First-principles data

When the Ti-Ru-Al compound TiRu<sub>2</sub>Al<sub>3</sub> (space group Pm) is calculated with HSE06, the DOS within ~0.2 eV of E<sub>F</sub> is 0.252 states/eV per atom.

When Cd3PClI2 (space group Pm) is calculated with r²SCAN, the low-frequency dielectric constant is 9.